| crystal | space group | functional | plasma frequency ωp [eV] | root mean square (RMS) electron velocity on the Fermi surface [×10⁵ m/s] | ρ·λ [×10⁻¹⁶ Ω m²] | lowest plasma frequency ωp [eV] | highest plasma frequency ωp in any direction [eV] | product of resistivity and electron mean free path along the most favourable axis [×10⁻¹⁶ Ω m²] |
|---|---|---|---|---|---|---|---|---|
| Pd6Ag2Au | Fmmm | r²SCAN | 5.25 | 4.28 | 9.57 | 4.85 | 5.57 | 8.40 |
| Ru2Ir3 | C2/c | r²SCAN | 7.19 | 5.37 | 5.57 | 7.02 | 7.42 | 4.90 |
| Ni12Al3Sn | P4/mmm | r²SCAN | 3.32 | 3.01 | 16.6 | 2.94 | 3.49 | 14.8 |
| CeAm2N3 | Immm | r²SCAN | 1.69 | 1.41 | 25.8 | 1.06 | 2.11 | 17.1 |